Simulation summary

trigonal Ni$_2$PbCl$_6$ (space group P$\bar{3}$1m)
functional: LDA
remark: doubtful: it includes the strain energy of another functional's geometry
formation energy: -0.87 eV per atom

tetragonal VTaN (space group P4/nmm)
functional: r2SCAN
formation energy: -1.01 eV per atom

trigonal PbLi$_2$F$_6$ (space group P$\bar{3}$1m)
functional: r2SCAN
theoretical E$_g$ (direct): 3.893 eV

CoNi2Sn3 (space group P-3m1), on the lattice of CoNi2Al3
functional: r2SCAN+rVV10
theoretical electronic band gap: 0.00 eV

hexagonal RuBaO$_3$ (space group P6$_3$mc), under biaxial strain of -1.5% in the (10$\bar{1}$0) plane
functional: PET-MAD-S 1.6 (machine-learned potential)
strain-induced change in total energy: 4.360 meV atom⁻¹
average in-plane stress (tensile positive): -3.013 GPa

orthorhombic SnCdCs$_2$TeSe$_3$ (space group Cmc2$_1$)
functional: SevenNet-l3i5 (machine-learned potential)
mean atomic volume: 37.8 Å³ per atom

tetragonal Ag$_4$Au$_4$Ge (space group I4/mmm)
functional: MACE-MPA-0 (machine-learned potential)
mean atomic volume: 18.0 Å³ per atom

Pb2HgSe2Cl2 (space group C2/m)
functional: r2SCAN
mean atomic volume: 31.9 Å³ per atom

MgAl2GeO6 (space group P-3m1)
functional: r2SCAN+D3(BJ)
formation energy: -2.73 eV per atom

orthorhombic MoTi$_4$Si$_3$ (space group Cmmm), at 2 GPa
functional: PBEsol
N(E) within ~0.2 eV of E$_F$: 0.882 states/eV per atom

tetragonal Mg$_3$BN$_3$ (space group P4/mmm)
functional: MS1
remark: doubtful
directional harmonic mean hole mass ⟨1/m$_h$*⟩⁻¹: 1.024 m0

orthorhombic CoAgRu (space group Pmm2)
functional: vdW-DF2
N(E) within ~0.2 eV of E$_F$: 1.320 states/eV per atom
spin polarization P close to the Fermi level: -51.28 %
largest local magnetic moment (spin contribution): 1.755 Bohr magnetons

tetragonal AgNaBeSiSe$_4$ (space group I$\bar{4}$), I$\bar{4}$ ordering, 33% unlike pairs
functional: HSE06
formation energy: -0.62 eV per atom

trigonal W$_4$TiSi$_3$C$_8$ (space group P3m1)
functional: PBEsol+DMFT
highest long-lived on-site d-electron moment in the paramagnetic (PM) phase: 0.069 Bohr magnetons
highest instantaneous on-site magnetic moment of the d electrons: 1.512 Bohr magnetons
mass enhancement m*/m: 1.010

trigonal In$_2$Cu$_2$AgNi (space group P3m1)
functional: r2SCAN
formation energy: 0.01 eV per atom

tetragonal Co$_2$Ca$_2$O$_5$ (space group P4/mmm)
functional: MACE-MPA-0 (machine-learned potential)
remark: not the ground state
min. optical phonon freq. at Γ (imag. as negative): -103.2 1/cm

cubic Pd$_7$W (space group Fm$\bar{3}$m)
functional: PET-OMat-S (machine-learned potential)
mean atomic volume: 15.2 Å³ per atom

SrZrO3 (space group Cmcm)
functional: r2SCAN0
theoretical electronic band gap: 6.21 eV

tetragonal Ga$_4$Zn$_3$Sr$_2$Si (space group P$\bar{4}$m2)
functional: PET-MAD-S 1.6 (machine-learned potential)
formation energy: -0.39 eV per atom

Cu4SnGeTe6 (space group Cm), +0.5% uniaxial strain along [010]
functional: r2SCAN
unit-cell parameter a: 7.384 Å
cell parameter along the b axis: 12.89 Å
c-axis length: 7.383 Å
mass per unit volume: 6.026 g/cm³
mean NN distance: 2.586 Å
minimum first-shell distance around Sn: 2.769 Å

PdSe2 (space group Pa-3), at 4 GPa
functional: TPSS
theoretical electronic band gap: 0.00 eV
expt.: PdSe2 (orthorhombic, Pbca): band gap 0.4 eV (polycrystal, thermal gap, p-type)

rhombohedral Sn$_2$Pb$_3$S$_2$Te$_3$ (space group R3m)
functional: PBEsol
remark: doubtful: the gap is so narrow that the bands may be crossed or inverted
theoretical electronic band gap: 0.04 eV

TaIr3Ga2 (space group P4/mmm), at 5 GPa
functional: SevenNet-l3i5 (machine-learned potential)
elastic modulus C$_{44}$: 16.67 GPa
Poisson's ratio from the Hill-averaged bulk and shear moduli: 0.431
isotropic aggregate V$_P$: 4.097 km/s
isotropic aggregate V$_S$: 1.423 km/s
Debye temperature from elastic constants: 195.9 K

monoclinic Al$_5$Cu$_2$Ag$_2$Ni (space group Cm)
functional: HSE06
formation energy: -0.22 eV per atom

tetragonal DyCd$_3$ (space group I4/mmm)
functional: r2SCAN
theoretical electronic band gap: 0.00 eV

Ga$_2$Sb$_2$STe$_5$, sheet
functional: LDA
theoretical electronic band gap: 0.00 eV

AgAuS2 (space group C2/m), +0.75% biaxial strain in the (010) plane
functional: rev-vdW-DF2
N(E) within ~0.2 eV of E$_F$: 0.117 states/eV per atom
strain-induced change in total energy: 0.358 meV atom⁻¹
average in-plane stress (tensile positive): 0.474 GPa

MgCoSn2O6 (space group R3)
functional: PBEsol+DMFT
highest long-lived on-site d-electron moment in the paramagnetic (PM) phase: 2.884 Bohr magnetons
highest instantaneous on-site magnetic moment of the d electrons: 2.906 Bohr magnetons

orthorhombic Pt$_3$Co (space group Cmmm)
functional: optPBE-vdW
N(E) within ~0.2 eV of E$_F$: 1.291 states/eV per atom
average electron speed at the Fermi level: 3.346 10⁵ m/s
spin polarization P close to the Fermi level: -46.58 %
largest local magnetic moment (spin contribution): 1.954 Bohr magnetons
m$_L$ (most magnetic element): 0.069 Bohr magnetons
expt.: Pt3Co (L1_2 ordered, Pm-3m): ordered moment 1.64 μB (for Co, bulk, chemically ordered, polarized neutron scattering)

Cd3Y3AgCuZn (space group P-6)
functional: PET-OMat-S (machine-learned potential)
elastic modulus C$_{44}$: 39.53 GPa
Poisson's ratio from the Hill-averaged bulk and shear moduli: 0.323
isotropic aggregate V$_P$: 3.866 km/s
isotropic aggregate V$_S$: 1.978 km/s
Debye temperature from elastic constants: 234.6 K

BaSrCrNbO6 (space group F-43m), spins alternating (001) planes
functional: GAM
mean atomic volume: 13.2 Å³ per atom

orthorhombic Sc$_4$S$_3$ (space group Cmmm)
functional: r2SCAN
formation energy: -1.82 eV per atom